DFT results

| Formula | Symmetry | Functional | Remark | Result |
|---|---|---|---|---|
| monoclinic La3 O3 Se1 | C2/m | r2SCAN | - | cell volume per atom 21.4 Å³ per atom |
| monoclinic Bi1 In1 S3 | P21/m | r2SCAN+rVV10 | - | cell volume per atom 24.8 Å³ per atom |
| orthorhombic perovskite TbRhO3 | - | HSE06 | 4f levels left out | computed Eg^dir 2.58 eV |
| orthorhombic Ge3 La4 Sb1 | Cmmm | r2SCAN | - | bulk elastic modulus 57 GPa |